Calculated properties

bulk InP (F-43m) in which 3.12% of the indium sites are occupied by mercury (impurity density 6.1×10²⁰ cm⁻³), ordered neutral dopants, r2SCAN+rVV10 lattice parameters of the pristine host, spin-orbit coupling neglected by TASK on r2SCAN geometries (remark: the same calculation in HSE06 missed its lab check) -> rise of the absorption edge 0.219 eV, optical effective mass of the holes 0.503 m_e, unscreened plasma energy 1.30 eV
Br-doped ZnSe (F-43m, 6.25% of Se sites substituted, 1.4×10²¹ cm⁻³), periodic dopants in the neutral charge state, lattice vectors of the r2SCAN-relaxed undoped host, spin-orbit effects omitted by HSE06 on r2SCAN geometries (remark: this method missed its lab check) -> rise of the absorption edge (undoped host with as many electrons in rigid bands) 1.554 eV, optical effective mass (undoped host with as many electrons in rigid bands) 0.396 m_e, unscreened plasma energy (undoped host with as many electrons in rigid bands) 2.19 eV
Ge (Fd-3m) with Be on 0.781% of the Ge sites (3.4×10²⁰ cm⁻³), periodic array of neutral dopants, at the undoped r2SCAN lattice, no spin-orbit coupling, conduction band edge taken at L by LAK on r2SCAN geometries (remark: the same calculation in HSE06 missed its lab check) -> rise of the absorption edge (undoped host with as many holes in rigid bands) 0.589 eV, optical effective mass (undoped host with as many holes in rigid bands) 0.296 m_e, unscreened plasma energy (undoped host with as many holes in rigid bands) 1.78 eV
γ-InSe (R3m) doped with Cl on 3.12% of the Se sites (5.3×10²⁰ cm⁻³), bulk layered host, neutral dopant superlattice, site next to 3 In on the +z side of its layer, pristine r2SCAN+rVV10 lattice constants, without spin-orbit coupling by LAK on r2SCAN+rVV10 geometries (remark: the same calculation in HSE06 missed its lab check) -> rise of the absorption edge (undoped host with as many electrons in rigid bands) 0.749 eV, optical effective mass (undoped host with as many electrons in rigid bands) 0.353 m_e, unscreened plasma energy (undoped host with as many electrons in rigid bands) 1.44 eV
InGaZnO4 (R3m) with V on 11.1% of the Zn sites (1.4×10²¹ cm⁻³), crystal with Ga and Zn in separate layers, periodic array of neutral dopants, at the undoped r2SCAN lattice, no spin-orbit coupling by HSE06 on r2SCAN geometries (remark: this method missed its lab check) -> rise of the absorption edge (undoped host with as many electrons in rigid bands) 1.341 eV, optical effective mass (undoped host with as many electrons in rigid bands) 0.455 m_e, unscreened plasma energy (undoped host with as many electrons in rigid bands) 2.03 eV
bulk InSb (F-43m) in which 1.56% of the indium sites are occupied by zinc (impurity density 2.3×10²⁰ cm⁻³), ordered neutral dopants, r2SCAN+rVV10 lattice parameters of the pristine host, spin-orbit coupling neglected by LAK on r2SCAN geometries (remark: the same calculation in HSE06 missed its lab check) -> rise of the absorption edge (undoped host with as many holes in rigid bands) 0.270 eV, optical effective mass (undoped host with as many holes in rigid bands) 0.371 m_e, unscreened plasma energy (undoped host with as many holes in rigid bands) 0.916 eV
GaAs (F-43m) with Hg on 6.25% of the Ga sites (1.4×10²¹ cm⁻³), periodic array of neutral dopants, at the undoped r2SCAN lattice, no spin-orbit coupling by r²SCAN (remark: the same calculation in HSE06 missed its lab check) -> rise of the absorption edge 0.455 eV
Ge-doped InN (P63mc, 6.25% of In sites substituted, 2.0×10²¹ cm⁻³), periodic dopants in the neutral charge state, lattice vectors of the r2SCAN-relaxed undoped host, spin-orbit effects omitted by LAK on r2SCAN geometries (remark: the same calculation in HSE06 missed its lab check) -> rise of the absorption edge (undoped host with as many electrons in rigid bands) 2.276 eV, optical effective mass (undoped host with as many electrons in rigid bands) 0.556 m_e, unscreened plasma energy (undoped host with as many electrons in rigid bands) 2.23 eV
bulk GaSb (F-43m) in which 3.12% of the antimony sites are occupied by germanium (impurity density 5.5×10²⁰ cm⁻³), ordered neutral dopants, r2SCAN+rVV10 lattice parameters of the pristine host, spin-orbit coupling neglected by TASK on r2SCAN geometries (remark: the same calculation in HSE06 missed its lab check) -> rise of the absorption edge 0.471 eV, optical effective mass of the holes 0.308 m_e, unscreened plasma energy 1.57 eV
V-doped Ge (Fd-3m, 3.4×10²⁰ cm⁻³, 0.781 at.% substitutional V), neutral dopants arranged periodically, fixed undoped r2SCAN cell, without spin-orbit interaction, E_c evaluated at L by r²SCAN (remark: the same calculation in HSE06 missed its lab check) -> rise of the absorption edge (undoped host with as many holes in rigid bands) 0.421 eV, optical effective mass (undoped host with as many holes in rigid bands) 0.267 m_e, unscreened plasma energy (undoped host with as many holes in rigid bands) 1.33 eV
R3m-structured InGaZnO4 with 7.7×10²⁰ Ta atoms per cubic centimeter in place of 6.25% of its Zn atoms, crystalline, Ga and Zn in distinct layers, ordered neutral dopants, lattice constants fixed at pristine r2SCAN values, dopant site symmetry m, SOC neglected by r²SCAN (remark: the same calculation in HSE06 missed its lab check) -> rise of the absorption edge (undoped host with as many electrons in rigid bands) 1.749 eV, optical effective mass (undoped host with as many electrons in rigid bands) 0.607 m_e, unscreened plasma energy (undoped host with as many electrons in rigid bands) 2.29 eV
Sn-doped InN (P63mc, 6.25% of In sites substituted, 2.0×10²¹ cm⁻³), periodic dopants in the neutral charge state, lattice vectors of the r2SCAN-relaxed undoped host, spin-orbit effects omitted by HSE06 on r2SCAN geometries (remark: this method missed its lab check) -> rise of the absorption edge (undoped host with as many electrons in rigid bands) 2.386 eV, optical effective mass (undoped host with as many electrons in rigid bands) 0.522 m_e, unscreened plasma energy (undoped host with as many electrons in rigid bands) 2.30 eV
γ-InSe (R3m) with Zn on 6.25% of the In sites (1.1×10²¹ cm⁻³), bulk layered crystal, periodic array of neutral dopants, site beside 3 Se and 1 In (in its layer's lower half, along z), at the undoped r2SCAN+rVV10 lattice, site symmetry 3m, no spin-orbit coupling by TASK on r2SCAN+rVV10 geometries (remark: the same calculation in HSE06 missed its lab check; another form is close in energy, and other methods may prefer it) -> rise of the absorption edge (undoped host with as many holes in rigid bands) 0.894 eV, optical effective mass (undoped host with as many holes in rigid bands) 0.694 m_e, unscreened plasma energy (undoped host with as many holes in rigid bands) 1.45 eV
bulk InSb (F-43m) in which 3.12% of the indium sites are occupied by mercury (impurity density 4.5×10²⁰ cm⁻³), ordered neutral dopants, r2SCAN+rVV10 lattice parameters of the pristine host, spin-orbit coupling neglected by TASK on r2SCAN geometries (remark: the same calculation in HSE06 missed its lab check) -> rise of the absorption edge (undoped host with as many holes in rigid bands) 0.407 eV, optical effective mass (undoped host with as many holes in rigid bands) 0.362 m_e, unscreened plasma energy (undoped host with as many holes in rigid bands) 1.31 eV
CdTe (F-43m) with I on 3.12% of the Te sites (4.5×10²⁰ cm⁻³), periodic array of neutral dopants, at the undoped r2SCAN+rVV10 lattice, no spin-orbit coupling by HSE06 on r2SCAN geometries (remark: this method missed its lab check) -> rise of the absorption edge (undoped host with as many electrons in rigid bands) 1.142 eV, optical effective mass (undoped host with as many electrons in rigid bands) 0.342 m_e, unscreened plasma energy (undoped host with as many electrons in rigid bands) 1.35 eV
bulk InAs (F-43m) in which 1.56% of the indium sites are occupied by calcium (impurity density 2.8×10²⁰ cm⁻³), ordered neutral dopants, r2SCAN+rVV10 lattice parameters of the pristine host, spin-orbit coupling neglected by r²SCAN (remark: the same calculation in HSE06 missed its lab check) -> rise of the absorption edge 0.286 eV, optical effective mass of the holes 0.523 m_e, unscreened plasma energy 0.856 eV